[LDA (VWN)] TaVSe2Te2 (P-6m2), on the lattice of TaNbSe2Te2: N(E) within ~0.2 eV of EF = 1.025 states/eV per atom, electron spin polarization in an energy window around EF = -21.24 %, maximum local spin moment = 0.616 μB
[DFT (PBEsol)] Cu5AuSn2 (Amm2): N(E) within ~0.2 eV of EF = 0.259 states/eV per atom
[DFT (PBE)] Fe7Ni (C2/m), +2% equibiaxial strain in (001): N(E) within ~0.2 eV of EF = 0.908 states/eV per atom, electron spin polarization in an energy window around EF = 3.29 %, maximum local spin moment = 2.344 μB
[DFT (PBEsol)] C16 Zr2Ni (I4/mcm), +1% biaxial strain in the (001) plane: N(E) within ~0.2 eV of EF = 1.126 states/eV per atom